Calculated properties

Crystal	Space group	Method	Result
TiOBr	Pmmn	r²SCAN+U+rVV10	hole effective mass along the a axis 1.8 m0; hole eff. mass (b direction) 5.7 m0; c-axis hole mass mh,c 10 m0
SmDy2ErN4	P2/m	r²SCAN	hole eff. mass (b direction) 0.45 m0; hole effective mass along [101] 0.47 m0; hole effective mass along [10−1] 0.53 m0
CsAg2SnCl8	P-1	r²SCAN+rVV10	effective mass of holes at 7° to the b-axis 0.50 m0; hole eff. mass (11° from [10−1]) 6.8 m0
C3H6Br2Cu2N6	P21/m	r²SCAN+rVV10	hole eff. mass (b direction) 6.3 m0; hole effective mass along the a axis 9.8 m0
Tl3AgF6	C2/m	r²SCAN	hole effective mass at 4° from the normal to the bc plane 1.6 m0; hole mass 4° off the c-axis 3.6 m0; hole eff. mass (b direction) 4.0 m0
Rb2Nd2US6	C2/m	r²SCAN+rVV10	hole eff. mass (b direction) 9.6 m0; hole effective mass along the a axis 24 m0
Rb3Tl3SrBr8	R-3m	r²SCAN+rVV10	effective hole mass parallel to the ab plane 1.6 m0; c-axis hole mass mh,c 4.5 m0
RbKReF6	P-31c	r²SCAN	effective hole mass parallel to the ab plane 47 m0; c-axis hole mass mh,c 24 m0
C2H10O3S	P21/c	r²SCAN+rVV10	hole eff. mass (21° from [101]) 3.3 m0; hole eff. mass (9° from [10−1]) 12 m0; hole eff. mass (b direction) 22 m0
Li2Zn(CO3)2	R-3	r²SCAN	effective hole mass parallel to the ab plane 2.4 m0; c-axis hole mass mh,c 5.9 m0
CsRbSiTeSeS	C2/m	r²SCAN+rVV10	hole eff. mass (b direction) 0.96 m0; m* of holes at 13° from the normal to (001) 1.3 m0; effective hole mass along a direction 13° from the a axis 2.8 m0
C13H10O4	P-1	r²SCAN+rVV10	hole eff. mass (5° from [01−1]) 1.1 m0; hole effective mass along [011] 3.4 m0